Relaxed structures from a DFT study of Ta at the Σ19 (331)[1-10] symmetric tilt grain boundary in fcc Cu

They can include metastable forms and reference structures, such as a clean host or a free molecule. Learned potentials proposed many of the starting structures, and made any amorphous part.

A bicrystal and its third vector (Cu223Ta), relaxed in r2SCAN:
224
Lattice="10.1135 0 -0.0001 5.0567 11.0209 0.0151 -0.0002 0.0323 23.4148" pbc="T T T"
Cu 6.317 10.596 0.046
Cu 8.847 10.599 0.045
Cu 11.377 10.6 0.045
Cu 13.907 10.596 0.046
Cu 3.791 7.376 0.922
Cu 6.32 7.376 0.922
Cu 8.846 7.373 0.922
Cu 11.378 7.373 0.922
Cu 2.525 1.456 1.106
Cu 5.055 1.457 1.104
Cu 7.586 1.456 1.106
Cu 10.112 1.46 1.106
Cu 3.791 3.486 1.718
Cu 6.32 3.486 1.718
Cu 8.848 3.486 1.726
Cu 11.377 3.486 1.726
Cu 5.055 9.277 1.767
Cu 7.584 9.278 1.766
Cu 10.112 9.274 1.75
Cu 12.64 9.278 1.766
Cu 5.055 5.634 2.301
Cu 7.582 5.635 2.305
Cu 10.112 5.638 2.296
Cu 12.642 5.635 2.305
Cu 1.262 0.131 2.725
Cu 3.792 0.131 2.72
Cu 6.318 0.131 2.72
Cu 8.849 0.131 2.725
Cu 3.795 7.706 3.335
Cu 6.316 7.706 3.336
Cu 8.847 7.703 3.333
Cu 11.377 7.703 3.333
Cu 2.528 2.154 3.477
Cu 5.055 2.159 3.473
Cu 7.583 2.154 3.476
Cu 10.112 2.152 3.483
Cu 3.791 4.243 4.098
Cu 6.32 4.243 4.099
Cu 8.852 4.243 4.096
Cu 11.373 4.243 4.096
Cu 5.055 9.699 4.291
Cu 7.583 9.694 4.287
Cu 10.112 9.69 4.264
Cu 12.641 9.694 4.287
Cu 5.055 6.259 4.908
Cu 7.58 6.253 4.9
Cu 10.112 6.251 4.897
Cu 12.644 6.254 4.9
Cu 3.789 0.686 5.14
Cu 6.322 0.686 5.14
Cu 1.267 0.687 5.156
Cu 8.844 0.688 5.156
Cu 5.055 2.739 5.838
Cu 2.519 2.755 5.839
Cu 7.592 2.755 5.839
Cu 8.846 8.255 5.838
Cu 11.378 8.255 5.838
Cu 10.112 2.741 5.854
Cu 3.791 8.264 5.851
Cu 6.319 8.264 5.851
Cu 3.799 4.793 6.538
Cu 6.312 4.793 6.538
Cu 8.848 4.805 6.533
Cu 11.377 4.805 6.533
Cu 10.112 10.249 6.765
Cu 5.055 10.262 6.796
Cu 7.586 10.259 6.806
Cu 12.638 10.259 6.806
Cu 5.055 6.825 7.407
Cu 7.57 6.806 7.385
Cu 10.112 6.817 7.385
Cu 12.654 6.806 7.385
Cu 1.256 1.252 7.607
Cu 3.774 1.27 7.574
Cu 6.336 1.27 7.574
Cu 8.854 1.253 7.607
Cu 2.52 3.345 8.218
Cu 5.055 3.33 8.224
Cu 7.591 3.345 8.218
Cu 10.112 3.347 8.217
Cu 6.31 8.818 8.379
Cu 8.823 8.773 8.364
Cu 11.401 8.773 8.364
Cu 13.914 8.817 8.379
Cu 8.847 5.367 8.947
Cu 11.378 5.367 8.947
Cu 3.797 5.353 8.955
Cu 6.314 5.353 8.955
Ta 10.112 10.837 9.411
Cu 5.055 10.883 9.422
Cu 7.533 10.885 9.449
Cu 12.691 10.885 9.448
Cu 5.055 7.225 9.918
Cu 7.565 7.218 9.904
Cu 10.112 7.219 9.907
Cu 12.659 7.218 9.904
Cu 1.249 2.051 9.992
Cu 3.763 2.058 10
Cu 6.348 2.058 10
Cu 8.861 2.051 9.992
Cu 2.515 4.107 10.607
Cu 5.055 4.082 10.611
Cu 7.595 4.107 10.607
Cu 10.112 4.099 10.602
Cu 6.309 9.108 10.825
Cu 13.914 9.107 10.825
Cu 8.819 9.049 10.859
Cu 11.404 9.049 10.859
Cu 3.79 5.978 11.675
Cu 6.321 5.977 11.676
Cu 8.85 5.992 11.678
Cu 11.375 5.992 11.678
Cu 1.256 0.439 11.761
Cu 3.781 0.434 11.767
Cu 6.327 0.434 11.768
Cu 8.853 0.438 11.761
Cu 3.783 3.702 12.64
Cu 6.327 3.701 12.64
Cu 8.849 3.698 12.637
Cu 11.375 3.699 12.637
Cu 5.054 9.602 12.838
Cu 7.571 9.609 12.842
Cu 10.111 9.606 12.829
Cu 12.651 9.609 12.842
Cu 3.786 7.578 13.45
Cu 6.322 7.578 13.45
Cu 2.522 1.791 13.484
Cu 5.054 1.793 13.472
Cu 7.587 1.79 13.484
Cu 10.111 1.789 13.47
Cu 8.844 7.583 13.455
Cu 11.378 7.583 13.455
Cu 2.523 5.431 14.038
Cu 5.055 5.434 14.022
Cu 7.586 5.43 14.038
Cu 10.111 5.432 14.026
Cu 6.318 10.942 14.445
Cu 8.847 10.94 14.446
Cu 11.375 10.94 14.446
Cu 13.904 10.942 14.445
Cu 3.792 3.364 15.052
Cu 6.316 3.364 15.052
Cu 8.85 3.366 15.053
Cu 11.371 3.366 15.053
Cu 5.054 8.911 15.206
Cu 7.585 8.915 15.207
Cu 10.111 8.916 15.203
Cu 12.636 8.915 15.207
Cu 3.789 6.823 15.828
Cu 6.319 6.823 15.828
Cu 8.848 6.824 15.83
Cu 11.374 6.824 15.831
Cu 2.527 1.379 16.005
Cu 5.054 1.377 16.006
Cu 7.582 1.379 16.005
Cu 10.111 1.379 16.002
Cu 2.526 4.809 16.631
Cu 5.054 4.813 16.632
Cu 7.582 4.809 16.631
Cu 10.111 4.813 16.634
Cu 6.32 10.383 16.866
Cu 8.847 10.384 16.872
Cu 11.375 10.384 16.872
Cu 13.902 10.383 16.866
Cu 3.791 2.813 17.569
Cu 6.318 2.813 17.568
Cu 8.847 2.812 17.567
Cu 11.375 2.812 17.567
Cu 5.054 8.323 17.572
Cu 7.585 8.321 17.568
Cu 10.111 8.325 17.571
Cu 12.637 8.322 17.569
Cu 3.789 6.263 18.27
Cu 6.32 6.263 18.27
Cu 8.847 6.263 18.271
Cu 11.376 6.263 18.271
Cu 2.526 0.813 18.505
Cu 5.054 0.812 18.508
Cu 7.582 0.813 18.505
Cu 10.111 0.81 18.503
Cu 2.525 4.249 19.133
Cu 5.054 4.248 19.135
Cu 7.584 4.249 19.133
Cu 10.111 4.246 19.133
Cu 6.32 9.822 19.307
Cu 8.847 9.822 19.313
Cu 11.375 9.822 19.313
Cu 13.903 9.822 19.307
Cu 5.055 7.731 19.937
Cu 7.585 7.734 19.935
Cu 10.111 7.733 19.936
Cu 12.638 7.734 19.935
Cu 1.262 2.255 20.079
Cu 3.789 2.256 20.081
Cu 6.319 2.256 20.081
Cu 8.847 2.255 20.079
Cu 3.788 5.709 20.698
Cu 6.321 5.709 20.698
Cu 8.849 5.709 20.697
Cu 11.374 5.709 20.697
Cu 2.526 0.192 21.11
Cu 5.055 0.194 21.115
Cu 7.583 0.192 21.11
Cu 10.111 0.192 21.11
Cu 2.525 3.83 21.646
Cu 5.054 3.831 21.648
Cu 7.584 3.83 21.646
Cu 10.111 3.827 21.648
Cu 6.319 9.064 21.684
Cu 8.849 9.064 21.69
Cu 11.374 9.064 21.69
Cu 13.904 9.064 21.684
Cu 5.055 7.039 22.312
Cu 7.584 7.042 22.31
Cu 10.111 7.039 22.313
Cu 12.638 7.042 22.31
Cu 1.264 1.93 22.496
Cu 3.789 1.934 22.498
Cu 6.32 1.935 22.498
Cu 8.846 1.929 22.496
Cu 3.788 5.154 23.363
Cu 6.32 5.154 23.363
Cu 8.846 5.151 23.364
Cu 11.376 5.151 23.363
